Computed values

formula	space group	system	measured	theory	remark	result
ordered Hf0.75Zr0.25O2	P-1, #2	Nb atom occupying a Hf lattice site (Nb_Hf)	-	the study of a defect in HSE06 (in r2SCAN's lattice)	-	HSE06 defect acceptor level above the VBM 4.29 eV; HSE06 trap depth of the deepest defect level, relative to the nearest band edge 1.98 eV; E_C − E_D of the dopant (HSE06) 1.98 eV
Sn7In6 (11-23) surface	R-3m, #166	-	-	RPBE	perhaps lowered by a distortion	specific surface energy 0.21 J m-2
V4BaO10	P-1, #2	-	-	r2SCAN+U	the magnetic order is undecided	magnetic moment 0.13 μB/atom
Hg8MoAs7P8	P1, #1	-	-	r2SCAN	-	K_0 24 GPa
delafossite silver aluminate (01-12) surface	R-3m, #166	-	-	r2SCAN+rVV10	-	valence band maximum below the vacuum level 5.33 eV
chalcopyrite copper gallium telluride	I-42d, #122	-	density = 5.99 g/cm³ (chalcopyrite)	PBEsol	-	density 6.03 g cm⁻³; energy relative to competing phases -29 meV/atom
ordered Hg0.25Zn0.75Se (230) surface	Pmn21, #31	-	-	r2SCAN+rVV10	-	specific surface energy 0.43 J m-2
Sc5As2	C2/c, #15	-	-	r2SCAN	-	surface energy of the most stable facet and termination 1.03 J m-2; work function of the most stable termination of the lowest-energy surface 3.65 eV
ScPtGa	Pnma	-	-	r2SCAN	-	V/N 17.3 Å3/atom
CdAl4As4S	Pmn21	-	-	HSE06	-	theoretical direct gap E_g^dir 2.28 eV; density 3.93 g cm⁻³; energy relative to competing phases -9 meV/atom
CaLaGa3O7	Cmm2	(131) surface	-	r2SCAN	-	specific surface energy 1.16 J m-2
Sc5O7	C2/m, #12	-	-	r2SCAN+rVV10	-	K_0 198 GPa